Simulation summary

P (space group Amm2), +2% biaxial strain in the (001) plane, other dimensions held / rev-vdW-DF2 / calculated E_g: 0.61 eV; vs measured: unstrained P (bulk phosphorene (black phosphorus)): band gap = 0.3 eV (298 K, bulk)
monoclinic Ba₂CaS₄Sr (space group P2/m), +0.75% [100] uniaxial strain / PET-OMAD-S (machine-learned potential) / ΔE vs. the undeformed cell: 0.305 meV/atom / tension-positive uniaxial stress: 0.455 GPa